According to DFT-r2SCAN, the neutral Va(Te) defect (site 5 of 5) in a sheet of ordered Sb₂S₀.₅Te₂.₅ (20-atom supercell) (remark: doubtful) has an EA of 4.34 eV.
According to HISS+SOC, the (100) surface of SnHgTl₂Te₄ (space group No. 121) (8.4 Å slab) has an EA of 4.40 eV.
At the rVV10 level, a two-dimensional (2D) nanosheet of ULi₂Br₆ (space group No. 163) (1 layer thick) (remark: not the ground state) shows an EA of 5.16 eV.
At the DFT (LDA) level, a (001) surface slab of MgNaRbO₂ (thickness ≈ 9 Å, indices referred to the ordered cell, Tl substituted for the outermost Rb) shows an EA of 2.33 eV.
At the DFT-r2SCAN level, the (110) surface of WHfBaN₄ (space group No. 11) (7.9 Å slab) shows an EA of 1.75 eV.
According to rMS-RPBEl, the (010) surface of CdTlSb (space group No. 62) (4.9 Å slab) has an EA of 3.30 eV.
At the HSEsol level, the (010) surface of Hg2Zn3Te5 (space group Cm) (4.4 Å film) (remark: doubtful: the step to a band edge, which was taken from another method's bands, may not hold here) shows an EA of 3.27 eV.
According to DFT-r2SCAN, the (110) surface of AgScBaS₂Se (space group No. 63) (7.7 Å slab) has an EA of 2.54 eV.